Calculated properties

1. clean Cu(111), surface Cu atom (bonded to 9 Cu, and to O of the adsorbate; level with the adsorbate-free surface's top heavy atom; one of 3 alike) beside intact adsorbed OCH3, areal coverage of 1.14 per square nanometer: RPBE ΔSCF on r²SCAN+rVV10 geometries EB(Cu 2p3/2) (EF = 0, calibrated to one experimental line) 932.40 eV, ΔBE(Cu 2p3/2) vs. the substrate peak -0.41 eV